First-principles data

Q: What does one-shot HSE06 on r2SCAN+rVV10 orbitals and geometries give for a freestanding (100)-oriented antipolar Pbca ZrO2 thin film with a thickness of 6 cation layers (indexed on a 10.1 × 5.3 × 5.1 Å cell, with 1 HF taken up on each face per 27 Å² cell) (remark: this method missed its lab check; sensitive to the arrangement of H; the k-mesh can miss a band edge)?
A: The ionisation energy (from the bulk band edge, mean of both faces) is 9.07 eV.

Q: What does harmonic transition-state theory on optB88-vdW//rev-vdW-DF2 give for the elementary step CCHCHCHCHCC* + * → CCCHCHCHCC* + H* on Mo(110) (remark: the same calculation in rev-vdW-DF2 missed its lab check on barriers)?
A: The log10 of the forward rate constant in s⁻¹ (200 °C) is 4.0, the log10 of the forward rate constant in s⁻¹ (300 °C) is 5.6, the log10 of the forward rate constant in s⁻¹ (400 °C) is 6.8 and the log10 of the backward rate constant in s⁻¹ (300 °C, per site at unit coverages) is 3.1.